Computed values

Task: estimate the LAK on r²SCAN geometries result for an O atom (bonded to 1 Ga and 2 Zn; 3.72 Å from the defect) at interstitial H (charge +1; as a hydroxyl; nearest metals Ga at 2.4 Å, Ga at 2.6 Å, Zn at 2.7 Å, Zn at 2.9 Å and In at 3.2 Å) in low-density a-InGaZnO4 model with ρ = 4.75 g·cm⁻³ (remark: such values missed their lab check; a learned potential made the glass).
Answer: quadrupole coupling C_Q of ¹⁷O 5.28 MHz

Q: What does scalar-relativistic r²SCAN give for a free pair of neutral lithium and indium atoms (lowest electronic state found, interaction energy divided by the bare nuclear Coulomb repulsion) (remark: not checked against measurements)?
A: The screening function (1.4 Å apart) is 0.00475, the screening function (1.5 Å apart) is 0.00355, the screening function (1.6 Å apart) is 0.00261, the screening function (1.8 Å apart) is 0.00131, the screening function (2 Å apart) is 0.000415 and the screening function (2.2 Å apart) is -0.000317.

Task: estimate the transition-state theory on rev-vdW-DF2//r²SCAN+rVV10 result for the reaction Ru(tmm)(CO)3 → Ru(tmm)(CO)2* + CO (Ru(tmm)(CO)3 = tricarbonyl(trimethylenemethane)ruthenium) at a full inhibitor layer of (3-aminopropyl)triethoxysilane (bound by APTES + H* → SiC7H18NO2* + C2H6O; 1.4 per nm²) on a-SiO2 slab with 4.1 surface OH per nm² (in-plane cell area 1.45 nm², pressure of the gas 10 Pa) (remark: not checked against measurements; from a constrained structure, not a true saddle; one patch of a glass that a learned potential made; the slab has a lower form; with estimated vibrations).
Answer: log10 of the rate constant of the reaction from the adsorbed state in s⁻¹ (250 °C) -9.8

Q: What does RPBE on r²SCAN geometries give for Te on Al's site at the top of the slip by 1/6[11-2] on (111) in Al (aluminium) (Fm-3m) (remark: not checked against measurements)?
A: The segregation energy (on the site nearest the fault plane, negative if bound) is -0.231 eV.

Task: estimate the r²SCAN+rVV10//rev-vdW-DF2 result for the reaction Al(Me-amd)* → Al* + Me-amd* on Ru(10-11) (Me-amd: N,N'-dimethylacetamidinate) (remark: the same calculation in rev-vdW-DF2 missed its lab check).
Answer: activation barrier from the adsorbed reactant 0.86 eV

Q: What does PBEsol ΔSCF on r²SCAN+rVV10 geometries give for a Si atom (in C3H9Si; bonded to 3 C, and to O of the surface) of the adsorbed product of the step O-H* + SiMe3(NMe2) → O-SiMe3* + HNMe2 on surface-hydroxylated m-ZrO2(-111) (4.5 OH_br/nm²) (0.75 nm⁻² coverage) (remark: not checked against measurements; the product may have lower forms)?
A: The core-level Si 2p3/2 binding-energy shift (relative to Si bonded to N and 3 C in gaseous SiMe3(NMe2)) is -0.46 eV.

Task: estimate the r²SCAN+rVV10 result for one HF molecule in amorphous organosilicate dielectric (SiCOH) averaging 0.33 methyl groups per silicon atom (simulated as Si30C10O55H30) (guest in the most stable position of one cell, its centre 2.27 Å from the nearest atom of the empty glass, nearest guest–host pair H–O at 1.67 Å) (remark: not checked against measurements; the glass is a bond-switching model).
Answer: solution energy (from the free gas, negative if bound) -0.53 eV and zero-point correction to the solution energy 0.08 eV

Task: estimate the HISS result for Re on Ga's site in wurtzite GaN (P63mc) (net spin 0 μB at charge +4 and 1 μB at charge +3) (remark: an unsure charge correction; this method missed its lab check).
Answer: transition level above valence band (+4/+3) 0.38 eV and transition level below conduction band (+4/+3) 3.68 eV

Q: What does harmonic transition-state theory on RPBE//rev-vdW-DF2 give for the elementary step SiFCH3* + * → CH3* + SiF* on tetragonal MoSi2(112) with Si termination?
A: The log10 of the forward rate constant in s⁻¹ (200 °C) is -0.1, the log10 of the forward rate constant in s⁻¹ (300 °C) is 2.1 and the log10 of the forward rate constant in s⁻¹ (400 °C) is 3.7.

Task: estimate the scalar-relativistic r²SCAN result for an isolated pair of neutral H and Nb atoms (lowest electronic state found).
Answer: highest occupied orbital energy (0.05 Å apart) -4.69 eV, highest occupied orbital energy (0.07 Å apart) -4.66 eV, highest occupied orbital energy (0.1 Å apart) -4.61 eV, highest occupied orbital energy (0.125 Å apart) -4.56 eV, highest occupied orbital energy (0.15 Å apart) -4.54 eV and highest occupied orbital energy (0.2 Å apart) -4.54 eV

Task: estimate the TASK result for ZrAu3 (Pmmn) (with the a axis shorter than b) (remark: not checked against measurements).
Answer: Fermi surface area summed over both spins 22.3 Å⁻², mean Fermi velocity 5.88 ×10⁵ m/s and density of states at the Fermi level 0.462 states/(eV atom)

Q: What does HSE06+D3(BJ)//r²SCAN+rVV10 give for a 2-atom Al cluster on CH3-terminated Si(111), with one CH3 per top-layer Si atom (without surface reaction) (remark: the same calculation in r2SCAN+rVV10 missed its lab check)?
A: The energy of the heaped or upright form less the flat-lying form is 0.30 eV.

Q: What does rev-vdW-DF2 give for HCOOH adsorbed on Mo(110) with an Cl precoverage of 8.9 nm⁻² (surface cell area 1.12 nm²) (remark: this method missed its lab check on clean surfaces; it binds differently on the clean surface)?
A: The change in adsorption energy from the clean surface (positive if weaker) is 1.45 eV.

Task: estimate the DLPNO-CCSD(T)/CBS//B3LYP-D4 plus ωB97M-V/SMD solvation result for HF2⁻ attack on cluster-modeled low-k organosilicate (SiF3-CH3) in water with Si-C bond rupture (4 added explicit waters, c(etchant) = 1 mol/L, along the associative path) (remark: this method missed its lab check; the change with temperature is unreliable).
Answer: log10 of the Eyring rate per bond in s⁻¹ (80 °C, 1 mol/L of etchant) -6.6

Q: What does DFT-HSE06 give for a Sb-for-Al substitution (SbAl) in corundum (aluminum(III) oxide) (charge +1, spin 1/2, about C3 symmetry, nucleus: O with 3 Al at 1.85 to 1.97 Å and 1 Sb at 2.04 Å, 2.04 Å from the atom with the most spin, mean of 3 alike) (remark: this charge is never the stable one)?
A: The principal ¹⁷O hyperfine value (smallest in size) is -93.7 MHz, the principal ¹⁷O hyperfine value (middle in size) is -93.8 MHz, the principal ¹⁷O hyperfine value (largest in size) is -176 MHz and the core-polarization part of the isotropic ¹⁷O hyperfine coupling is 21.2 MHz.

Q: What does DFT-r2SCAN give for nitrogen substituting for oxygen in amorphous gallium zinc oxide with Ga:Zn = 2:1 (at the oxygen site bound to gallium at 1.85 and 1.92 Å and to zinc at 2.20 and 2.24 Å prior to defect formation) (remark: a learned potential made the glass; not checked against measurements, and a related check on crystals missed; a single hole may be bound too weakly; one site in one model; may include the glass's own relaxation)?
A: The effective correlation energy U is 0.42 eV.

Task: estimate the transition-state theory on r²SCAN+rVV10 result for HfCl4 adsorbed on a full inhibitor layer of aniline (bound by aniline + OH* → C6H6N* + H2O; 3.6 per nm²) on Co native oxide surface model: wurtzite CoO(0001), 5.7 OH/nm², all bridging (1.40 nm² supercell) (remark: not checked against measurements; with estimated vibrations).
Answer: Arrhenius activation energy of molecular desorption (250 °C) 2.42 eV, log10 of the prefactor of molecular desorption in s⁻¹ (250 °C) 17.9, log10 of the rate constant of molecular desorption in s⁻¹ (150 °C) -10.9, log10 of the rate constant of molecular desorption in s⁻¹ (250 °C) -5.4 and log10 of the rate constant of molecular desorption in s⁻¹ (350 °C) -1.7

Q: What does LDA on r²SCAN+rVV10 geometries give for a slab model of the tetragonal HfO2 (001) surface (P42/nmc, free-standing, 6 cation layers) (reference cell for hkl: 3.6 × 3.6 × 5.2 Å, adsorbate loading per face: 2 HF per 25 Å²) (remark: not checked against measurements; it may have no barrier to the lower form; only metastable)?
A: The surface energy (mean of both faces, relative to the crystal and free HF at 0 K) is -0.9 J/m², the energy relative to the bulk monoclinic (P21/c) phase and free HF at 0 K is -118.7 meV per cation and the energy change from the bare film (per HF taken up, negative if favorable) is -2.087 eV.

Q: What does DFT-r2SCAN give for the C–H complex (C_O–H_i) in HfZrO4 (hafnium zirconate) (Pc) (polar orthorhombic phase, Hf and Zr in alternate (001) planes, charge +1, on the O site with 2 Zr at 2.04 to 2.16 Å and 1 Hf at 2.13 Å, atom: Zr with 6 O at 2.03 to 2.27 Å and 1 C at 2.12 Å, 2.1 Å from the defect)?
A: The Bader charge of Zr (ground state) is 2.49 e and the change in the Bader charge of Zr (from the perfect crystal) is -0.18 e.

Task: estimate the optB88-vdW//r²SCAN+rVV10 result for the reaction [C8H17S]* + HfCp(NMe2)3 → NMe2* + [C8H17S]Hf(C5H5)(NMe2)2 (HfCp(NMe2)3 = (cyclopentadienyl)tris(dimethylamido)hafnium) at a full inhibitor layer of 1-octanethiol (bound by OctSH → C8H17S* + ½ H2; 6.1 per nm²) on Cu(111) (clean surface) (1.48 nm² supercell) (remark: not checked against measurements; a surface atom is drawn up, over an unknown barrier; an inhibitor lifts off the surface, over an unknown barrier; from a constrained structure, not a true saddle).
Answer: transition-state energy (relative to the separated reactants) 3.90 eV and activation barrier (from the adsorbed state) 4.62 eV

Task: estimate the B2GP-PLYP-D3(BJ)//ωB97X-D3(BJ) result for dissociative ionization of gaseous IrO2 into IrO + O⁺ + 2 e⁻ by electron impact (remark: not checked against measurements; includes a large, rough spin-orbit shift; a ground state's spin is unsure).
Answer: thermochemical threshold energy at 0 K 19.42 eV

Q: What does DFT-r2SCAN give for an O atom (bonded to 4 In at 2.15 to 2.28 Å) in a-InGaZnO (In:Ga:Zn = 5:1:3) (defect-free, melt-quenched sample 3) (remark: such values missed their lab check; a learned potential made the glass)?
A: The quadrupole coupling C_Q of ¹⁷O is 0.86 MHz and the field-gradient asymmetry η is 0.77.

Q: What does RPBE give for the Al vacancy on Al-terminated D022 Al3Nb(110) (ideal cut, lowest-energy termination) (remark: not checked against measurements)?
A: The effective formation energy (against the bulk, stoichiometric crystal at 300 °C) is 1.27 eV.

Q: What does RPBE ΔSCF on r²SCAN+rVV10 geometries give for a surface N atom (bonded to 5 Ti, and to Si of the adsorbate; level with the adsorbate-free surface's top heavy atom; one of 2 alike) beside reacted trisilylamine (rearranged) on bare TiN (100) substrate (0.86 nm⁻² coverage) (remark: its lab check passed, but had no case like this; other products may be lower)?
A: The core-level N 1s binding energy (from the Fermi level, calibrated to one measured line) is 397.10 eV and the core-level N 1s binding-energy shift (relative to the substrate's own line) is -0.12 eV.

Q: What does RPBE//rev-vdW-DF2 give for CH2OH adsorbed on CoSi(100) exposing both Co and Si atoms (remark: the same calculation in rev-vdW-DF2 missed its lab check)?
A: The formation energy (against CH4(g), H2O(g) and H2(g)) is 1.64 eV.

Q: What does ωB97M-V//r²SCAN+rVV10 give for an inhibitor layer of chlorotrimethylsilane (bound by SiMe3Cl + H* → SiC3H9* + HCl) on amorphous Si3N4 surface with 4.3 NH2 nm⁻² and 4.3 NH nm⁻² (1.16 nm² supercell) (remark: r2SCAN+rVV10 missed its lab check on layers' densities and losses; one patch of a glass that a learned potential made; the slab has a lower form; this layer may not form)?
A: The reaction energy per added molecule (from 0 to 0.9 per nm²) is 0.04 eV and the reaction energy per added molecule (from 0.9 to 1.7 per nm²) is 0.06 eV.

Task: estimate the RPBE + transition-state theory with r²SCAN vibrations result for the Sc atom adsorbed on the Al/Sc-terminated (111) surface of L1_2 Al3Sc (ideal bulk termination) (remark: the same calculation in r2SCAN missed its lab check on pure metals' adatoms).
Answer: log10 of the defect's own diffusion coefficient in cm²/s at 300 °C -5.4, log10 of the surface mass-transport diffusivity δD in cm³/s at 100 °C (stoichiometric crystal) -36.0, log10 of the surface mass-transport diffusivity δD in cm³/s at 300 °C (stoichiometric crystal) -26.6 and log10 of the surface mass-transport diffusivity δD in cm³/s at 400 °C (stoichiometric crystal) -24.1

Q: What does DFT-r2SCAN give for m-Hf0.5Zr0.5O2 (space group P21/c) with substitutional Gd at 3.12% and Ga at 3.12% of cation sites plus charge-compensating vacancies at 1.56% of O sites (cell and ions relaxed to zero stress, single Hf15Zr15GdGaO63 SQS cell)?
A: The mean static permittivity (at fixed strain) is 19.0, the lowest principal static permittivity (at fixed strain) is 16.3, the middle principal static permittivity (at fixed strain) is 19.7 and the highest principal static permittivity (at fixed strain) is 20.9.

Task: estimate the PBE0-D3(BJ) result for the gas-phase reaction LaCp3(C2H4) → LaCp3 + C2H4.
Answer: shortest La-C distance to the leaving ligand in the reactant 3.212 Å, longest La-C distance to the leaving ligand in the reactant 3.242 Å, total Wiberg-Mayer bond order to the leaving ligand 0.19, Bader charge on the leaving ligand in the reactant 0.01 e and electronic dissociation energy to unrelaxed fragments 47 kJ/mol

Q: What does RPBE//rev-vdW-DF2 give for ε-tantalum(III) nitride (P-62m) (remark: not checked against measurements)?
A: The formation energy is -1.0 eV per atom.
Measurements on TaN (hexagonal) find a formation enthalpy of -251 kJ/mol (298 K).

Task: estimate the ωB97M-V/SMD//B3LYP-D4 result for H3PO4-assisted hydrolysis of the Si–N bond of Si(OH)-NH at a corner of the Si4(NH)6 cage (silicon nitride cluster model, other corners H-terminated) in aqueous solution (3 added explicit waters, c(etchant) = 1 mol/L, along the associative path) (remark: this method missed its lab check; in ωB97M-V/SMD it lies below a neighboring minimum, so is no barrier from that side).
Answer: Gibbs energy of the sixth transition state relative to the separated reactants (Si-N breaks, 25 °C) -15.9 kJ/mol

Q: What does ωB97M-V/C-PCM//B3LYP-D4 give for the aqueous cleavage of the Si-O bond of Si(OH)3-OAs(OH)2 (a cluster model of arsenic-doped oxide) by water (helped by H3PO4) (3 further explicit waters, etchant at 1 mol/L, associative path) (remark: this method missed its lab check)?
A: The Gibbs energy of the reactant complex relative to the separated reactants (25 °C) is 37.9 kJ/mol, the Gibbs energy of the first intermediate relative to the separated reactants (adduct, 25 °C) is 49.5 kJ/mol, the Gibbs energy of the second transition state relative to the separated reactants (H transfer, 25 °C) is 76.4 kJ/mol, the Gibbs energy of the second intermediate relative to the separated reactants (adduct, 25 °C) is 82.2 kJ/mol, the Gibbs energy of the third transition state relative to the separated reactants (Si-O breaks and 2 H transfers, 25 °C) is 79.7 kJ/mol and the Gibbs energy of the product complex relative to the separated reactants (25 °C) is 38.6 kJ/mol.